DFT results

Q: What does r2SCAN give for the lithium aluminum oxide Li5AlO4 in P2/m, no. 10?
A: The Tr(κ_L)/3 at 300 K is 5.442 W/(m K) and the mean κ_lat of the monoisotopic crystal at T = 300 K is 5.484 W/(m K).

Q: What does r2SCAN give for the beryllium mercury zinc sulfide BeHgZnS3 in P3m1, no. 156?
A: The Tr(κ_L)/3 at 300 K is 2.397 W/(m K), the lattice thermal conductivity perpendicular to the c axis at 300 K is 3.129 W/(m K), the lattice thermal conductivity in the c direction at 300 K is 0.932 W/(m K) and the mean κ_lat of the monoisotopic crystal at T = 300 K is 2.456 W/(m K).